First-principles data

| Formula | Space group | System | Functional | Remark | Result |
|---|---|---|---|---|---|
| wurtzite AlN with Zn on 16.7% of the cation sites and Si on 16.7% of the cation sites | - | (0001) film at -1% biaxial strain, one quasi-random Al32Zn8Si8N48 cell, uniform polarization reversal through the layered hexagonal structure | r²SCAN+rVV10 | - | transition-state volume per cation 19.34 Å^3; c/a ratio at the transition state 1.548; calculated VBM–CBM gap (at the transition state) 3.1 eV |
| hexagonal La$_2$O$_3$ | P$\bar{3}$m1 | Si–O complex (Si$_\text{La}$–O$_\text{i}$), charge +2, spin 1/2, about Cs symmetry, nucleus: O with 1 O at 1.32 Å and 5 La at 2.58 to 3.20 Å, 1.32 Å from the atom with the most spin | r²SCAN on HSE06 geometries | - | ¹⁷O quadrupole coupling constant -14.2 MHz; net unpaired spin inside the atomic Voronoi polyhedron 0.340 electrons |
| diamond cubic Si | Fd-3m | Ni on Si's site, charge -1, 1 unpaired electron, no free-carrier scattering, 1e20 defects/cm³, 300 K, relaxation-time approximation | r²SCAN + T-matrix and Boltzmann transport | this method missed its lab check on dopants that give free carriers; leaves out scattering by the defect's spin or reorientation; rough, as its electronic state depends on the k-points; sensitive to a small gap between the defect's levels | phonon frequency at 50% thermal conductivity accumulation 3.5 THz; phonon MFP Λ at κ$_{cum}$/κ$_L$ = 50% 65 nm |
| chlorinated alpha-Al$_2$O$_3$(0001), terminal Cl at 5.1 per nm² and bridging OH at 5.1 per nm² | - | reaction O-H* + SiCl4 → O-SiCl3* + HCl (first ligand exchange), simulation box cross-sectional area: 1.37 nm2 | HSE06-D3(BJ)//r²SCAN+rVV10 | - | calculated thin-slab band gap with surface states for the starting surface 6.88 eV; energy of the slab's highest occupied state with respect to vacuum prior to reaction -9.46 eV; E$_{LUMO}$ of the slab vs. vacuum (before the step) -2.58 eV; calculated final-state band gap E$_g$ of the thin slab (with surface states, without any gas-phase product) 5.57 eV; E$_{HOMO}$ − E$_{vac}$ of the slab after the reaction step with any gaseous product removed -8.67 eV; vacuum-aligned lowest empty level of the slab after reaction and purge of any gaseous product -3.10 eV |